DFT results

formula, system, method, remark, final-state contribution to the Al 2p core-level shift relative to the same atom without the defect [eV]
pseudomorphic Al0.25Ga0.75N on GaN(0001), Al atom (bonded to 3 N at 1.87 to 1.91 Å; 1.9 Å from the defect's centre; 1.0 Å into the Al0.25Ga0.75N from the interface at the N face (000-1) of GaN) at an N vacancy (charge 0; spin moment 1 μB; 1.6 Å into the Al0.25Ga0.75N from the interface at the N face (000-1) of GaN) in a stack, PBEsol ΔSCF on HSE06 geometries, "atoms' shifts narrowly missed their lab check; one small model of the interface; the alloy is an ordered stand-in; includes a move of the unpaired electrons, which photoemission may not show; the frozen core made Al's shifts 12% off in test molecules", -0.62